DFT results

Compound  Space group  System  Theory  Remark  Result
aluminum  No. 225  Fe_Al at the 60° 1/2⟨110⟩ dislocation, 1/2⟨110⟩(111) slip system, dislocation line along ⟨110⟩, one defect every 8.5 Å along the dislocation  RPBE on PBEsol geometries  the same calculation in r2SCAN missed its lab check  Eb to the dislocation, positive if attractive 0.31 eV
the reaction Al(hfac)Cl2* → AlCl2* + hfac* on Al/Cu-terminated θ-CuAl2(101)  -  hfac: hexafluoroacetylacetonate  harmonic transition-state theory on optB88-vdW//rev-vdW-DF2  the same calculation in rev-vdW-DF2 missed its lab check on barriers; the surface itself rearranges; DFT didn't follow the whole path  log10 of the forward rate coefficient in s⁻¹ at 200 °C 2.1; log10 of the forward rate coefficient in s⁻¹ at 300 °C 4.0; log10 of the forward rate coefficient in s⁻¹ at 400 °C 5.4; lg(k_rev/s⁻¹) at 300 °C, site-normalised, unit coverages 8.0
entrance-channel complex of the protolysis TiCl4(g) + CH3C(O)OH(g) → Ti(CH3C(O)O)Cl3(g) + HCl(g)  -  singlet spin state  PBE0-D3(BJ)//ωB97X-D3(BJ)  not checked against measurements  enthalpy at 298 K with respect to the infinitely separated reactants -47.7 kJ/mol
regular Si-Si bond with added H and Cl near the interface of Si4O5N2 on Si(001)  -  1.0 angstroms inside the silicon from interface 1  HISS  one site in one model; one charge is only metastable; the defect moves or rebonds away from this site; the same calculation in HSE06 missed its lab check  Fermi energy relative to the Si VBM at which charge states 0 and -2 are equally stable 2.21 eV
monoclinic zirconia  No. 14  Au dopant on a Zr site, charge state +2, total spin 1/2, approximate point group C1  HSE06  -  total gold spin population 0.00 electrons; total oxygen spin population 1.04 electrons; total zirconium spin population -0.04 electrons
Si-terminated C49-TiSi2(021) with Rh in place of one Si atom 5.1 Å below the surface  -  cell axes ordered a < c < b  BEEF-vdW on rescaled rev-vdW-DF2 geometries  the same calculation in rev-vdW-DF2 missed its lab check on pure metals; the real surface would probably be partly covered by its own adatoms  Rh_Si defect formation energy with chemical potentials from solid Rh and solid Si 0.04 eV
amorphous phase of In-Ga-Zn-O with 1:1:4 cation stoichiometry  -  Zn atom (bonded to 4 O; 2.96 Å from the defect) at an O vacancy (charge 0; the missing O was bonded to 3 Zn; nearest metals Zn at 1.6 Å, Zn at 1.7 Å, Zn at 2.1 Å, Zn at 3.0 Å and Zn at 3.0 Å)  r2SCAN  not checked against measurements; a learned potential made the glass; with the core hole its sign may differ  initial-state Zn 1s core-level binding energy shift relative to the Zn average in the defect-free film 0.10 eV; Zn 1s binding energy shift without final-state effects, relative to the same atom in the absence of the defect 0.09 eV
amorphous phase of In-Ga-Zn-O with 1:3:6 cation stoichiometry  -  Zn atom (bonded to 5 O; 3.63 Å from the defect) at interstitial H (charge -1; as H on metal; nearest metals Zn at 1.7 Å, Ga at 1.7 Å, Zn at 2.5 Å, Zn at 2.9 Å and Zn at 3.1 Å)  HSE06 on r2SCAN geometries  such values missed their lab check; a learned potential made the glass; usually not the lowest form at this charge  ⁶⁷Zn C_Q -22.4 MHz
second reaction intermediate of aqueous-phase cleavage of SiH2(OH)-SiH3, a silicon cluster model, at the Si-Si bond by the NH2O⁻ anion  -  3 further explicit waters, etchant at 1 mol/L, associative path; at this point: with the bond broken and a new group on the center  ωB97M-V/SMD//B3LYP-D4  -  charge of the central Si in Knizia's intrinsic atomic orbital scheme 1.36 e; partial charge on the leaving silicon from intrinsic atomic orbital analysis -0.26 e
bare θ-TaN(0001), ending in Ta  -  ordered monolayer of the amine C4H11N (R-NH2 → RNH2*, R = butyl), 3.84 molecules per nm², 2 per cell  r2SCAN+rVV10 on rev-vdW-DF2 geometries  this kind of calculation missed its lab check; such changes were mostly too negative  coating-induced work function change -2.77 eV
the reaction Al(N(CH3)2)3* → Al(N(CH3)2)2* + N(CH3)2* on Al-terminated D023-ZrAl3(110)  -  -  r2SCAN+rVV10//rev-vdW-DF2  the same calculation in rev-vdW-DF2 missed its lab check  energy barrier for the surface reaction from the adsorbed initial state 0.62 eV; transition-state energy referenced to the vapour-phase reactant -2.45 eV
La/H co-doped ZrO2 (antipolar o-phase, Pbca, 6.25% La on cation sites, 3.12% H on anion sites)  -  zero external stress, random alloy modelled by one Zr30La2O62H2 SQS  r2SCAN  not checked against measurements  shortest cell edge in the pseudocubic setting 5.078 angstrom; intermediate axis length of the pseudocubic unit cell 5.136 angstrom; longest edge of the pseudocubic cell 5.292 angstrom